| compound | symmetry | theory | remark | result |
|---|---|---|---|---|
| Cu3Nb2O8 | P-1 | DFT-HSE06 | - | electronic dielectric constant 4.05; index of refraction (n) 2.01; birefringence δ 0.247; reflectance R (hν < E_g) 0.113; electronic contribution to the polarizability 20.6 Å³ per formula unit |
| TiGe2F8 | C2/m | r²SCAN+U and r²SCAN+U+rVV10 | has imaginary modes | electronic dielectric constant 3.01; index of refraction (n) 1.73; birefringence δ 0.150; reflectance R (hν < E_g) 0.072; electronic contribution to the polarizability 15.0 Å³ per formula unit; max. polar LO freq. 669 1/cm |
| Sr2RuH6 | No. 225 | DFT-r2SCAN | - | electronic dielectric constant 4.00; lattice contribution to the permittivity ε_latt 5.83; index of refraction (n) 2.00; birefringence δ 0.000; reflectance R (hν < E_g) 0.111; electronic contribution to the polarizability 13.1 Å³ per formula unit |
| RbAg3S2 | No. 12 | DFT-r2SCAN | - | electronic dielectric constant 6.50; lattice contribution to the permittivity ε_latt 6.63; index of refraction (n) 2.55; birefringence δ 0.396; reflectance R (hν < E_g) 0.190; electronic contribution to the polarizability 21.5 Å³ per formula unit |